Computed values

thermal ALD of rhodium on Rh(100) with RhCp(CO)2 as the precursor and H₂O as the co-reactant, doses: 10 Pa for 2 s then 100 Pa for 10 s, with 5 s purges | a mean-field microkinetic model on rev-vdW-DF2 (worse than guessing on published processes) (remark: this model missed its lab check; the precursor already loosens a ligand as it lands; the model has no sink for the precursor's carbon, so any that stays limits growth; saturation is unsure, as dense layers rebuild the surface; rests on which adsorbates are assumed to crowd each other; the precursor may go on decomposing, so the real window may end far lower; the film may be impure) | bottom of the ALD process temperature window, scan of 50–400 °C: 225 °C
Ir(C₂H₄)₂(acac)/O₃/H₂ ABC-type thermal ALD process for Ir on Ir(100), doses: 10 Pa for 2 s then 100 Pa for 10 s then 100 Pa for 10 s, with 5 s purges, acac: acetylacetonate | a mean-field microkinetic model on optB88-vdW//rev-vdW-DF2 (worse than guessing on published processes) (remark: this model missed its lab check; the precursor already loosens a ligand as it lands; the model has no sink for the precursor's carbon, so any that stays limits growth) | bottom of the ALD process temperature window, scan of 50–400 °C: 75 °C